Simulation summary

Q: What does PBE give for PbFCl-type strontium chlorofluoride?
A: The calculated band gap is 5.95 eV.

Experiment gives BaGa2SnSe6 (trigonal, R3) a density of 5.253 g/cm³ (153 K, X-ray density).
Q: What does r2SCAN+rVV10 give for triclinic BaGa2SnSe6 [P1]?
A: The density is 5.21 g/cm³, the energy above competing phases is 25 meV/atom and the cohesive energy is 3.80 eV/atom.

Q: What does a test of r2SCAN's magnetic order (no splitting calculated) give for Rb3NaRu2O8 [P-3m1]?
A: The mean altermagnetic splitting in HSE06 is 0.000 eV.

Q: What does r2SCAN+rVV10 give for LiCrSi2O6 pyroxene [C2/c]?
A: The net magnetic moment is 0.00 μB per atom.

Q: What does PBE give for tetragonal LiLaTiO4 [P4/nmm]?
A: The net magnetic moment is 0.00 μB per atom.

Q: What does PBE give for NaAuSn [Pnma]?
A: The formation energy is -0.37 eV per atom.

Task: estimate the HSE06 result for rhombohedral PbPdCl6 [R-3m].
Answer: calculated band gap 1.60 eV

Q: What does r2SCAN+rVV10 give for tetragonal Eu2SiSe4 [I-42d]?
A: The density is 4.91 g/cm³, the energy above competing phases is 86 meV/atom and the cohesive energy is 4.40 eV/atom.

Task: estimate the r2SCAN result for monoclinic HgCd2O3 [C2].
Answer: volume 14.1 Å³ per atom

Task: estimate the r2SCAN result for cubic Co2HfSi [Fm-3m].
Answer: largest atomic moment 1.18 μB, magnetisation 0.45 T, size of the spin polarisation at Fermi level 100 % and lead of parallel spins over the best other order 146 meV per magnetic atom

Q: What does r2SCAN give for orthorhombic Y2Pt [Pnma] (without spin polarization)?
A: The bulk modulus is 74 GPa.

Task: estimate the r2SCAN result for wolframite-type gallium tantalate [P2/c].
Answer: electronic permittivity by r2SCAN 4.62

Q: What does r2SCAN give for CuMnO(SO4) [C2/c]?
A: The spin polarisation of a current along its best direction is 0.0 %, the largest altermagnetic splitting is 0.00 eV, the mean altermagnetic splitting is 0.000 eV and the lead of the best altermagnetic order over the best other is -7.0 meV per magnetic atom.

Measurements on Mn2V2O7 (C2/m) find a density of 3.8 g/cm³ (thortveitite type, X-ray).
Q: What does r2SCAN+U give for β-Mn2V2O7 [C2/m]?
A: The density is 3.85 g/cm³ and the energy above competing phases is -16 meV/atom.

Q: What does r2SCAN give for tetragonal NaGe2 [I41/amd]?
A: The net magnetic moment is 0.00 μB per atom.

Q: What does r2SCAN give for orthorhombic Cs2CuVSe4 [Fddd]?
A: The density is 4.42 g/cm³, the energy above competing phases is -10 meV/atom and the cohesive energy is 3.61 eV/atom.